[r2SCAN with semicore states] amorphous multicomponent oxide with In, Ga and Zn cations in a mole ratio of 5:1:6, Zn atom (bonded to 4 O at 1.94 to 2.15 Å), quenched, defect-free, sample ID 5 (remark: such values missed their lab check; a learned potential made the glass): ⁶⁷Zn NMR quadrupolar coupling parameter C_Q = 23.3 MHz